First-principles data

At the SevenNet-l3i5 (machine-learned potential) level, Sn$_{2}$Mo$_{3}$Hf$_{3}$ (R32) shows a formation energy from the elements of -0.22 eV/atom.
According to RPBE, MoSiC$_{2}$ (P$\bar{4}$m2) has a formation energy from the elements of 0.39 eV/atom.
According to PBE, Fe8Co7Pd (P4/mmm) has a formation energy from the elements of -0.05 eV/atom.
At the PBEsol level, TaVO$_{4}$ (P$\bar{4}$m2) shows a formation energy from the elements of -2.49 eV/atom.
According to LDA, BaSrHf2O6 (Fm-3m) has a formation energy from the elements of -3.68 eV/atom.
At the WC level, GaIn$_{3}$NAs$_{3}$ (Pmm2) shows a formation energy from the elements of -0.08 eV/atom.
According to PBE, Ti3CN2 (P-3m1) has a formation energy from the elements of -1.48 eV/atom.
As measured, SnO2 (rutile, P42/mnm) has a formation enthalpy of -138.8 kcal/mol, or -2.006 eV/atom. According to r²SCAN, cubic fluorite SnO$_{2}$ has a formation energy from the elements of -1.59 eV/atom.
As measured, AlLaO3 (R-3c) has a formation enthalpy of -3588 kJ/mol for La2Al2O6 (298 K). At the PBEsol+D3 level, rhombohedral AlLaO$_{3}$ (R$\bar{3}$c) (remark: doubtful: it includes the strain energy of another functional's geometry) shows a formation energy from the elements of -3.65 eV/atom.
According to rSCAN, MoWS2Se2 (P-6m2) (remark: doubtful: it includes the strain energy of another functional's geometry) has a formation energy from the elements of -0.78 eV/atom.
In the lab, BiSe (P-3m1) shows a formation enthalpy of -44 kJ/mol (298.15 K, solution calorimetry). At the PBE+D3(BJ) level, nevskite (BiSe) shows a formation energy from the elements of -0.33 eV/atom.
According to PET-OMAD-S (machine-learned potential), Ta2VTiSi4 (Pmm2) has a formation energy from the elements of -0.42 eV/atom.
According to LDA, Be$_{2}$MgAs$_{2}$ (P$\bar{3}$m1) has a formation energy from the elements of -0.35 eV/atom.
At the LDA level, InBNAs (P3m1) shows a formation energy from the elements of 0.29 eV/atom.
At the r²SCAN level, HgZnSeTe (P3m1) (remark: doubtful: it includes the strain energy of another functional's geometry) shows a formation energy from the elements of -0.45 eV/atom.
At the r²SCAN+rVV10 level, NiPt$_{2}$Co (Cm) (remark: doubtful: it includes the strain energy of another functional's geometry) shows a formation energy from the elements of -0.10 eV/atom.